Ca1 I1 Na1 Te1 [R3m] by r2SCAN → CBM effective mass 0.59 m₀
Ac4 S1 Se3 Te2 [Cm] by PBEsol (remark: without LO-TO splitting) → highest optical phonon frequency at Γ 228 cm-1
Na1 Rh1 Se2 [R3m], constrained to the AgRhSe₂ lattice by r2SCAN → computed min. direct gap 1.179 eV
Zr2VFe3 [R-3m] by PBEsol → elastic modulus C13 130.3 GPa, elastic modulus C33 224.4 GPa, elastic modulus C44 40.47 GPa, maximum site-projected spin moment 0.928 μB, Poisson's ratio (Hill) 0.351, vL (polycrystal) 5.683 km/s
Mo1 Se1 Te1 [R3m], +3% (0001) biaxial strain by PBEsol+DMFT → largest local d moment surviving at long times in the paramagnet 0.000 μB, maximum instantaneous local moment of a d shell 1.797 μB
Fe1 La2 O6 Zn1 [R-3] by PBEsol+DMFT → largest local d moment surviving at long times in the paramagnet 2.029 μB, maximum instantaneous local moment of a d shell 2.334 μB
Co2 Nb5 Ta1 [I4/mmm] by LDA → computed VBM–CBM gap 0.00 eV
Al9 Cu1 Rh2 [P-3m1] by r2SCAN → DOS within ~0.4 eV of EF 0.412 states/eV per atom
KSmSe2 [R-3m] by PBEsol (remark: without LO-TO splitting) → highest optical phonon frequency at Γ 160 cm-1
Br1 Cs2 I3 Pb1 [Immm], (001) plane strained biaxially by +1.6%, remaining dimensions unchanged by r2SCAN → mean nearest-neighbour (NN) spacing 3.337 Å, minimum first-shell coordination distance d_min of Br 3.014 Å, distance from bromine to the furthest atom in its first coordination sphere 3.014 Å
C1 O1 Ta2 [P3m1] by MS1 → atomic volume 13.6 Å³/atom
Au2 Ba1 Ga1 Ge1 [I-4m2], -0.75% (110) biaxial strain by PBEsol → computed VBM–CBM gap 0.00 eV
Cd2Hg2ZnSe5 [R3m], -1.2% biaxial strain in the (10-10) plane by r2SCAN → strain along the (10-10) plane normal 1.346 %
Au1 Mo1 Zr2 [P4/mmm], strained +1.5% in shear between [100] and [001] by WC → DOS within ~0.2 eV of EF 0.791 states/eV per atom, average band velocity magnitude at EF 3.937 10⁵ m/s, ΔE vs. the undeformed cell 0.485 meV per atom, shear component of the stress tensor 0.622 GPa
Cu2CdSiSe2Te2 [C2] by HISS → atomic volume 25.1 Å³/atom
Ag1 Al2 C2 Cl8 Cu1 O2 [P1], uniaxial strain ∥ [010]: +1.5% by rVV10 → computed VBM–CBM gap 3.39 eV
S1 Te1 W1 [R3m], (0001) plane strained biaxially by -1.5%, remaining dimensions unchanged by rev-vdW-DF2 → ΔE vs. the undeformed cell 7.218 meV per atom, average in-plane normal stress (+ tensile, − compressive) -3.506 GPa
Ag2 Lu2 O5 Se2 Sr3 [I4/mmm] by PBEsol → computed VBM–CBM gap 1.10 eV
C6 Nb1 Si5 [P3m1] by PBEsol+SOC → DOS within ~0.4 eV of EF 0.202 states/eV per atom
B1 Ga3 P4 [P-4m2] by OFR2 → CBM effective mass 0.35 m₀
Cd1 Mg2 S2 Se2 Zn1 [Cm] by PBEsol+D3(BJ) (remark: doubtful: it includes the strain energy of another functional's geometry) → heat of formation -0.97 eV atom⁻¹
As2 Ca1 Sr1 Zn1 [Cmc2₁], (100) plane strained biaxially by +1.6%, remaining dimensions unchanged by r2SCAN (remark: without LO-TO splitting) → highest optical phonon frequency at Γ 247 cm-1
ZnYAl4 [P-3m1], on the lattice of MgYAl4 by vdW-DF3-opt2 → DOS within ~0.4 eV of EF 0.481 states/eV per atom
Ag3 I4 Li1 [I-42m], +3% (001) biaxial strain by GFN1-xTB (tight binding) → ΔE vs. the undeformed cell 5.206 meV per atom, average in-plane normal stress (+ tensile, − compressive) 0.827 GPa